r²SCAN+rVV10 on rescaled PBEsol geometries gives the step running along the [010] direction on the (100) facet of nickel (Fm-3m, #225) (unreconstructed, one layer high) (remark: this method missed its lab check) a step energy ratio β/β_[011] (per unit length) of 1.49 and a formation energy per unit step length extrapolated to the non-interacting step limit from terrace widths between 5.2 and 12.1 Å of 109.0 meV/Å.
LDA on rescaled PBEsol geometries gives the step along [001] on the (110) surface of Rh (Fm-3m) (unreconstructed, one layer high) (remark: the same calculation in r2SCAN+rVV10 missed its lab check; not converged with the slab's thickness or the k-mesh; sensitive to numerical error, as the lowest step costs so little) a step energy ratio β/β_[1-10] (per unit length) of 304.81.